HSE06 gives O_i in an m-HfO₂(010) stack between TiN(001) electrodes with 3.7 O/nm² in excess (at interface 2, 2.0 Å away from the last atomic plane of the electrode, 9.4×10¹³ cm⁻²) (remark: one site in one model) a number of Bader electrons that the electrode gains from the defect of -1.04 and a Bader charge of the O atom of -1.34 e.
r²SCAN predicts that interstitial O in a heterostructure of monoclinic ZrO₂(010) between TiN(001) electrodes (at interface 1, 2.0 Å away from the last atomic plane of the electrode, 9.2×10¹³ cm⁻²) (remark: one site in one model; the defect moves or rebonds away from this site) has a number of Bader electrons that the electrode gains from the defect of -0.74, a length of the O atom's shortest bond, to Ti of 2.07 Å and a Bader charge of the O atom of -1.36 e.
PBEsol predicts that C substituting for O in a stack of amorphous Al₂O₃ sandwiched between Mo(110) electrodes, with 6.2 nm⁻² of excess O (0.9 Å from the outermost atomic plane of the electrode at interface 1, coordinated by 1 Al and 3 Mo, 8.9×10¹³ cm⁻²) (remark: one site in one model; the defect moves or rebonds away from this site; includes another atom's leaving its site) has a number of Bader electrons that the electrode gains from the defect of -0.30 and a Bader charge of the C atom of -1.71 e.
LAK gives the oxygen monovacancy in a TiN(111)/Hf₀.₅Zr₀.₅O₂ (orthorhombic)/TiN(111) trilayer containing 5.6 surplus O atoms per nm² (in o-Hf₀.₅Zr₀.₅O₂, 6.2 Å from the electrode surface plane at interface 2, 2 Hf + 1 Zr site coordination, areal density 6.3×10¹³ cm⁻²) (remark: one site in one model) a number of Bader electrons that the electrode gains from the defect of 0.01.
HSE06 predicts that interstitial N in a stack of monoclinic HfO2(010) between W(110) electrodes with 5.6 more O per nm² (1.7 Å from the electrode's outer plane at interface 1, 9.4×10¹³ per cm²) (remark: one site in one model; the defect moves or rebonds away from this site) has a number of Bader electrons that the electrode gains from the defect of -1.32 and a Bader charge of the N atom of -1.58 e.